DFT results

Compound, Symmetry, Case, Method, Result
Al2 B1 In1 N4, P-42m, "Ti substitutional on In (Ti_{In}), 1 in every 8 substituted", hybrid DFT (HSE06), net spin moment of the cell 1 μB; largest spin moment on one atom 0.079 μB
Ca4 Sr3 Zn1, P4/mmm, "(110) face, film thickness 11.0 Å", DFT (PBEsol), density of states within about 0.2 eV of the Fermi level 1.257 states/eV per atom
Ga2AlP2Sb, Cm, -, DFT (r2SCAN), volume 22.9 Å³ per atom
La3InGe, Fmmm, -, HISS, density of states within about 0.4 eV of the Fermi level 0.602 states/eV per atom